First-principles data

silanol-terminated SiO2 (α-cristobalite, (101) face) with 4.9 single ≡Si–OH sites per nm², O atom (in C4H12NO3Si; bonded to O and C; accepting an H bond from O) of the adsorbed product of the step O-SiH2(NEt2)* + O3 → O-SiH2(NEtCHMe-OOOH)* (earlier: SiH2(NEt2)2 binds at O-H and loses NEt2 as HNEt2), areal coverage of 0.61 per square nanometer
functional: PBEsol ΔSCF on r²SCAN+rVV10 geometries
remark: its lab check passed, but had no case like this; the product may have lower forms; less sure, as electrons probably drifted into a level that the hole pulls down
core-level O 1s binding energy (from the vacuum level of the adsorbate-free surface, calibrated to one measured line): 539.06 eV
core-level O 1s binding-energy shift (relative to the substrate's own line): 1.12 eV

HfO2(-111) (monoclinic, hydroxylated, 2.3 terminal OH nm⁻² + 2.3 bridging OH nm⁻²), surface O atom (bonded to H and Hf, and to Zn of the adsorbate; 0.2 Å above the adsorbate-free surface's top heavy atom) beside the adsorbed product of the step O-ZnEt* + H2O → O-Zn(OH)* + C2H6 (earlier: ZnEt2 binds at O-H and loses Et as C2H6), areal coverage of 0.76 per square nanometer
functional: PBEsol ΔSCF on r²SCAN+rVV10 geometries
remark: its lab check passed, but had no case like this; the product may have lower forms
core-level O 1s binding energy (from the vacuum level of the adsorbate-free surface, calibrated to one measured line): 537.43 eV
core-level O 1s binding-energy shift (relative to the substrate's own line): 2.08 eV

ZrO2(-111) (monoclinic, clean surface), surface O atom (bonded to 2 Zr, and to Mo of the adsorbate; 0.1 Å above the adsorbate-free surface's top heavy atom) beside intact adsorbed MoOCl4, areal coverage of 0.75 per square nanometer
functional: r²SCAN ΔSCF on r²SCAN+rVV10 geometries
remark: its lab check passed, but had no case like this; partly dissociated, with a bond stretched by over 18%
core-level O 1s binding energy (from the vacuum level of the adsorbate-free surface, calibrated to one measured line): 536.01 eV
core-level O 1s binding-energy shift (relative to the substrate's own line): 0.86 eV
initial-state part of the O 1s shift (relative to the substrate's own line): 1.05 eV
final-state (screening) part of the O 1s shift (relative to the substrate's own line): -0.19 eV

clean α-Al2O3(0001), surface O atom (bonded to 3 Al, and to Sn of the adsorbate; 0.1 Å below the adsorbate-free surface's top heavy atom; one of 2 alike) beside intact adsorbed SnCl4, areal coverage of 0.73 per square nanometer
functional: PBEsol ΔSCF on r²SCAN+rVV10 geometries
remark: its lab check passed, but had no case like this; partly dissociated, with a bond stretched by over 18%; at best metastable, as a reacted form is lower
core-level O 1s binding energy (from the vacuum level of the adsorbate-free surface, calibrated to one measured line): 536.20 eV
core-level O 1s binding-energy shift (relative to the substrate's own line): 0.74 eV

hexagonal La2O3(0001) hydroxylated to 10.0 OH groups/nm², surface O atom (bonded to 3 La; 1.0 Å below the adsorbate-free surface's top heavy atom) beside the adsorbed product of the step O-H* + ZnEt2 → O-ZnEt* + C2H6, areal coverage of 0.83 per square nanometer
functional: r²SCAN ΔSCF on r²SCAN+rVV10 geometries
remark: its lab check passed, but had no case like this; one of several forms of this termination; the surface is metastable, as it has a lower form; the product may have lower forms; a little less sure, as it converged slowly
core-level O 1s binding energy (from the vacuum level of the adsorbate-free surface, calibrated to one measured line): 531.90 eV

hydroxyl-terminated bixbyite In2O3(111) with 3.4 bridging OH groups per square nanometer, surface O atom (bonded to 3 In, and to Si of the adsorbate; 0.3 Å below the adsorbate-free surface's top heavy atom) beside the adsorbed product of the step O-H* + Si2Cl6 → O-Si(SiCl3)Cl2* + HCl (SiCl3 = trichlorosilyl), areal coverage of 0.56 per square nanometer
functional: r²SCAN ΔSCF on r²SCAN+rVV10 geometries
remark: its lab check passed, but had no case like this; the product may have lower forms
core-level O 1s binding energy (from the vacuum level of the adsorbate-free surface, calibrated to one measured line): 535.20 eV
core-level O 1s binding-energy shift (relative to the substrate's own line): 1.33 eV
initial-state part of the O 1s shift (relative to the substrate's own line): 0.74 eV
final-state (screening) part of the O 1s shift (relative to the substrate's own line): 0.59 eV

hydroxylated w-ZnO(0001) with a bridging OH coverage of 5.6 nm⁻², surface O atom (bonded to H and Zn, and to Sn of the adsorbate; 0.7 Å above the adsorbate-free surface's top heavy atom) beside the adsorbed product of the step O-Sn(OMe)3* + H2O → O-Sn(OH)(OMe)2* + MeOH (earlier: Sn(OMe)4 monomer binds at O-H and loses OMe as MeOH), areal coverage of 0.92 per square nanometer
functional: r²SCAN ΔSCF on r²SCAN+rVV10 geometries
remark: its lab check passed, but had no case like this; the slab has an unscreened polarization field; the slab's own field lowers the top's lines by roughly 0.2 eV against the substrate's; the product may have lower forms
core-level O 1s binding energy (from the vacuum level of the adsorbate-free surface, calibrated to one measured line): 535.31 eV
core-level O 1s binding-energy shift (relative to the substrate's own line): 2.03 eV
initial-state part of the O 1s shift (relative to the substrate's own line): 0.92 eV

hydroxylated MgO(111) (13.1 bridging OH/nm²), surface O atom (bonded to H and 3 Mg, and to Ga of the adsorbate; donating 2 H bonds to O; 0.3 Å above the adsorbate-free surface's top heavy atom) beside intact adsorbed GaMe3, areal coverage of 1.09 per square nanometer
functional: HSE06 ΔSCF on r²SCAN+rVV10 geometries
remark: its lab check passed, but had no case like this
core-level O 1s binding energy (from the vacuum level of the adsorbate-free surface, calibrated to one measured line): 534.37 eV
core-level O 1s binding-energy shift (relative to the substrate's own line): 2.28 eV